r2SCAN run on La2Pt4In3Sn intermetallic (space group P-4m2) finished: average volume of lanthanum atoms by Bader partitioning = 23.3 Å3, average volume of platinum atoms by Bader partitioning = 26.4 Å3, average volume of indium atoms by Bader partitioning = 18.6 Å3, average volume of tin atoms by Bader partitioning = 21.1 Å3
r2SCAN run on PdPt2Zn intermetallic (space group P4/mmm) finished: average volume of palladium atoms by Bader partitioning = 14.4 Å3, average volume of platinum atoms by Bader partitioning = 17.2 Å3, average volume of zinc atoms by Bader partitioning = 9.8 Å3
r²SCAN+rVV10 run on C16H11BrO2 (space group P-1) finished: average volume of carbon atoms by Bader partitioning = 10.2 Å3, average volume of hydrogen atoms by Bader partitioning = 6.4 Å3, average volume of oxygen atoms by Bader partitioning = 16.6 Å3, average volume of bromine atoms by Bader partitioning = 35.5 Å3
r²SCAN+U run on Ba3CrSb2O9 (space group P-3m1) finished: average volume of barium atoms by Bader partitioning = 21.3 Å3, average volume of chromium atoms by Bader partitioning = 8.3 Å3, average volume of antimony atoms by Bader partitioning = 9.8 Å3, average volume of oxygen atoms by Bader partitioning = 12.8 Å3
r²SCAN+rVV10 run on cesium vanadium sulfide CsVS2 (space group C2/c) finished: average volume of cesium atoms by Bader partitioning = 37.9 Å3, average volume of vanadium atoms by Bader partitioning = 11.1 Å3, average volume of sulfur atoms by Bader partitioning = 33.9 Å3
r2SCAN run on yttrium palladium arsenide YPdAs2 (space group I4/mmm) finished: average volume of yttrium atoms by Bader partitioning = 15.1 Å3, average volume of palladium atoms by Bader partitioning = 17.3 Å3, average volume of arsenic atoms by Bader partitioning = 23.2 Å3
r2SCAN run on Hf3Zr3FeAl2 intermetallic (space group P-62m) finished: average volume of hafnium atoms by Bader partitioning = 18.5 Å3, average volume of zirconium atoms by Bader partitioning = 18.0 Å3, average volume of iron atoms by Bader partitioning = 21.2 Å3, average volume of aluminum atoms by Bader partitioning = 24.4 Å3
r²SCAN+rVV10 run on cesium strontium protactinium telluride Cs3Sr2PaTe6 (space group C2/m) finished: average volume of cesium atoms by Bader partitioning = 41.2 Å3, average volume of strontium atoms by Bader partitioning = 21.0 Å3, average volume of protactinium atoms by Bader partitioning = 22.4 Å3, average volume of tellurium atoms by Bader partitioning = 53.1 Å3
r2SCAN run on Ti3Cu4Al2 intermetallic (space group P-3m1) finished: average volume of titanium atoms by Bader partitioning = 11.2 Å3, average volume of copper atoms by Bader partitioning = 17.3 Å3, average volume of aluminum atoms by Bader partitioning = 11.2 Å3
r²SCAN+rVV10 run on KAcTe2 (space group R-3m) finished: average volume of potassium atoms by Bader partitioning = 22.9 Å3, average volume of actinium atoms by Bader partitioning = 27.8 Å3, average volume of tellurium atoms by Bader partitioning = 56.1 Å3
r2SCAN run on ordered Ti3Ga0.25Al0.75 (space group Pmmm) finished: average volume of titanium atoms by Bader partitioning = 14.4 Å3, average volume of gallium atoms by Bader partitioning = 23.7 Å3, average volume of aluminum atoms by Bader partitioning = 23.2 Å3
r2SCAN run on rubidium titanium fluoride Rb3TiF8 (space group Cmcm) finished: average volume of rubidium atoms by Bader partitioning = 26.7 Å3, average volume of titanium atoms by Bader partitioning = 6.5 Å3, average volume of fluorine atoms by Bader partitioning = 16.9 Å3
r²SCAN+rVV10 run on C24H24FeN6O2S2 (space group P-1) finished: average volume of nitrogen atoms by Bader partitioning = 15.4 Å3, average volume of hydrogen atoms by Bader partitioning = 5.6 Å3, average volume of iron atoms by Bader partitioning = 9.5 Å3, average volume of carbon atoms by Bader partitioning = 10.3 Å3, average volume of oxygen atoms by Bader partitioning = 13.9 Å3, average volume of sulfur atoms by Bader partitioning = 29.8 Å3
r2SCAN run on half-Heusler TiNiSi finished: average volume of titanium atoms by Bader partitioning = 9.8 Å3, average volume of nickel atoms by Bader partitioning = 15.3 Å3, average volume of silicon atoms by Bader partitioning = 17.4 Å3
r²SCAN+rVV10 run on RbKTe5 (space group Cm) finished: average volume of rubidium atoms by Bader partitioning = 28.4 Å3, average volume of potassium atoms by Bader partitioning = 23.3 Å3, average volume of tellurium atoms by Bader partitioning = 42.4 Å3
r2SCAN run on Ba2Pd3In5 intermetallic (space group Ibam) finished: average volume of barium atoms by Bader partitioning = 27.6 Å3, average volume of palladium atoms by Bader partitioning = 26.1 Å3, average volume of indium atoms by Bader partitioning = 25.3 Å3
r²SCAN+U+rVV10 run on cesium thallium nickel iodide CsTlNiI4 (space group P21/m) finished: average volume of cesium atoms by Bader partitioning = 40.6 Å3, average volume of thallium atoms by Bader partitioning = 32.4 Å3, average volume of nickel atoms by Bader partitioning = 14.8 Å3, average volume of iodine atoms by Bader partitioning = 48.7 Å3
r2SCAN run on yttrium indium germanide Y4InGe3 (space group Pmm2) finished: average volume of yttrium atoms by Bader partitioning = 17.5 Å3, average volume of indium atoms by Bader partitioning = 32.0 Å3, average volume of germanium atoms by Bader partitioning = 30.2 Å3
r²SCAN+rVV10 run on C5H8N4O3 (space group P21) finished: average volume of carbon atoms by Bader partitioning = 9.0 Å3, average volume of hydrogen atoms by Bader partitioning = 4.0 Å3, average volume of oxygen atoms by Bader partitioning = 16.0 Å3, average volume of nitrogen atoms by Bader partitioning = 13.2 Å3
r2SCAN run on barium lanthanum technetium nitride BaLaTcN4 (space group P21/m) finished: average volume of barium atoms by Bader partitioning = 26.6 Å3, average volume of lanthanum atoms by Bader partitioning = 19.7 Å3, average volume of technetium atoms by Bader partitioning = 11.5 Å3, average volume of nitrogen atoms by Bader partitioning = 18.0 Å3
r²SCAN+rVV10 run on C15H11ClO2 (space group P-1) finished: average volume of carbon atoms by Bader partitioning = 9.9 Å3, average volume of hydrogen atoms by Bader partitioning = 6.0 Å3, average volume of oxygen atoms by Bader partitioning = 15.8 Å3, average volume of chlorine atoms by Bader partitioning = 28.7 Å3
r²SCAN+rVV10 run on strontium protactinium scandium arsenide Sr2PaScAs4 (space group P2/m) finished: average volume of strontium atoms by Bader partitioning = 19.4 Å3, average volume of protactinium atoms by Bader partitioning = 21.2 Å3, average volume of scandium atoms by Bader partitioning = 11.9 Å3, average volume of arsenic atoms by Bader partitioning = 34.8 Å3
r2SCAN run on rubidium calcium thorium oxide Rb2CaThO4 (space group P2/m) finished: average volume of rubidium atoms by Bader partitioning = 24.3 Å3, average volume of calcium atoms by Bader partitioning = 12.5 Å3, average volume of thorium atoms by Bader partitioning = 18.6 Å3, average volume of oxygen atoms by Bader partitioning = 17.0 Å3
r²SCAN+rVV10 run on Nd5CuBi3 intermetallic (space group P63/mcm) finished: average volume of neodymium atoms by Bader partitioning = 23.4 Å3, average volume of copper atoms by Bader partitioning = 23.1 Å3, average volume of bismuth atoms by Bader partitioning = 39.7 Å3